Computed values

monoclinic Ba-Co-Ir-Cu compound BaCoIrCu (space group No. 8) by HISS (remark: doubtful) → BaIr2Cu–BaCo2Cu mixing energy (R3m endmembers as reference) -55.20 meV per atom